Crystal, System, Functional, Remark, XPS chemical shift of Co 2p3/2 from the substrate component [eV], Initial-state component of the Co 2p3/2 binding energy shift with respect to the substrate line [eV], Co 2p3/2 core-level shift from the substrate line (final-state part only) [eV]
pristine Co(0001), "surface Co atom (bonded to 9 Co, and to 2 C of the adsorbate; 0.2 Å above the adsorbate-free surface's top heavy atom; one of 2 alike) beside intact adsorbed benzotriazole, θ = 1.19 nm⁻²", r2SCAN ΔSCF on r2SCAN+rVV10 geometries, "its lab check passed, but had no case like this; about the mean of a spin-split line", -0.12, -0.22, 0.10